First-principles data

PBEsol ΔSCF on HSE06 geometries predicts that a Si atom (bonded to 2 O at 1.60 to 1.61 Å and 2 N at 1.69 to 1.73 Å; 0.8 Å into the amorphous SiO2 from the interface) in a stack of nitrided SiO2 on Si0.75Ge0.25(110) strained to Si (remark: atoms' shifts narrowly missed their lab check; one small model of the interface; the frozen core made Si's shifts 12% too large in test molecules; includes this model's interface dipole) has an E_B − ⟨E_B⟩ for Si 2p (average taken inside the Si0.75Ge0.25) of 2.23 eV, an initial-state Si 2p CLS (vs. Si0.75Ge0.25 interior average) of 0.67 eV and a final-state screening component of the Si 2p XPS shift from the mean line in the bulk-like region of the Si0.75Ge0.25 of 1.56 eV.

HSE06 ΔSCF predicts that a Si atom (bonded to 4 Si at 2.33 to 2.44 Å; 1.3 Å from the defect's centre; 1.5 Å into the Si from the interface) at an O vacancy (charge 0; 0.9 Å into the Si from the interface) in a stack of atomistic model 2 of SiO2 on the (001) surface of silicon (remark: atoms' shifts narrowly missed their lab check; one small model of the interface; the frozen core made Si's shifts 12% too large in test molecules) has a Si 2p core-level shift relative to the mean binding energy inside defect-free Si of -0.15 eV.